Computed values

Pt3P2S8 (space group P-3m1); r²SCAN+rVV10; energy of exfoliation: 22.6 meV Å⁻²; exfoliation energy: 73 meV atom⁻¹; ionisation energy I of the free-standing layer: 6.35 eV; electron affinity (EA) of a single layer: 4.14 eV